With TASK, we obtain for V_O + 2 H near the a-Al2O3/a-SiO2 interface (1.7 Å into the amorphous SiO2 from interface 1) (remark: one site in one model; the same calculation in HSE06 missed its lab check) a thermodynamic charge-state transition energy (+2/0) measured from the valence band top of amorphous Al2O3 of 3.23 eV.